{"formula": "amorphous InGaZnO4 of low density (5.24 g/cm³)", "case": "Ga atom (bonded to 4 O; 2.76 Å from the defect) at interstitial H (charge -1; as H on metal; nearest metals Ga at 1.5 Å, Ga at 2.8 Å, Zn at 3.0 Å, Ga at 3.1 Å and Zn at 3.7 Å)", "xc": "r2SCAN meta-GGA", "remark": "such values missed their lab check; a learned potential made the glass; usually not the lowest form at this charge", "⁷¹Ga quadrupole coupling constant (C_Q) [MHz]": 14.2, "η (EFG)": 0.06}